First-principles data

Q: What does PET-OMat-S+D3(BJ) (machine-learned potential) give for Y3Sc2InN6 in No. 10 (ε = +1.5% along [100], all other strain components zero)?
A: The strain energy is 2.773 meV per atom and the longitudinal stress in uniaxial tension (+) or compression (−) is 4.535 GPa.

Task: estimate the GGA-PBE result for Ba2SnTiO6 in P4/mmm (-0.8% biaxial strain in the (001) plane).
Answer: strain energy 1.817 meV per atom and average in-plane normal stress (+ tensile, − compressive) -2.438 GPa

Task: estimate the Stillinger-Weber (force field) result for Cd4HgTe5 in Imm2 (+1.5% uniaxial strain along [100], other dimensions held).
Answer: strain energy 1.633 meV per atom and longitudinal stress in uniaxial tension (+) or compression (−) 1.024 GPa

Task: estimate the PET-MAD-S 1.6 (machine-learned potential) result for MgZn2O3 in No. 119 (+0.5% equibiaxial strain in (100)).
Answer: strain energy 0.387 meV per atom and average in-plane normal stress (+ tensile, − compressive) 1.104 GPa

Task: estimate the GFN1-xTB (tight binding) result for Co3PdSi4 in No. 146 (+2% equibiaxial strain in (10-10)).
Answer: strain energy 6.301 meV per atom and average in-plane normal stress (+ tensile, − compressive) 3.838 GPa

Q: What does PET-OMAD-S (machine-learned potential) give for NiCuAl3 in No. 156 (+1.2% shear deformation between [1-100] and [0001])?
A: The strain energy is 0.491 meV per atom and the shear stress is 0.904 GPa.

Task: estimate the PET-MAD-S 1.6+D3(BJ) (machine-learned potential) result for In3Ga2Sb5 in Cm (+2.4% uniaxial strain along [100], other dimensions held).
Answer: strain energy 4.837 meV per atom and longitudinal stress in uniaxial tension (+) or compression (−) 2.001 GPa

Q: What does PET-MAD-S 1.6+D3(BJ) (machine-learned potential) give for YAl4N5 in No. 166 (+2% equibiaxial strain in (10-10))?
A: The strain energy is 11.20 meV per atom and the average in-plane normal stress (+ tensile, − compressive) is 9.299 GPa.